First-principles data

* monoclinic InYPb2Te5 in P21, No. 4: PBE average of the 8 shortest interatomic distances from the Pb site 3.637 angstrom